Simulation summary

1. dissociation of adsorbed Ru(acac)2(CO)2 into Ru(acac)(CO)2* and acac* on ruthenium(10-15) bearing an Al precoverage of 5.9 nm⁻², 1.69 nm² cell, acac: acetylacetonate: optB88-vdW//rev-vdW-DF2 (remark: the same calculation in rev-vdW-DF2 missed its lab check on clean surfaces' barriers; the barrier may be too high, as the path starts above the reactants' lowest state; an earlier saddle may be higher) activation energy (E_a) relative to the adsorbed reactant state 0.54 eV, transition-state energy referenced to the vapour-phase reactant -4.05 eV